Computed values

When Tl₂CuRhBr₆ (Fm3̄m) is calculated with r2SCAN + SOC, the valence-band spin-splitting energy is 0.00 meV, the spin-splitting parameter α of the valence band is 0.00 eV Å, the conduction-band spin splitting is 0.00 meV and the linear spin-splitting coefficient of the conduction band is 0.00 eV Å. We ran r2SCAN + SOC on C₁₂H₁₁NO₃S₂ (P2₁) and found that its valence-band spin-splitting energy is 2 meV and its conduction-band spin splitting is 1 meV.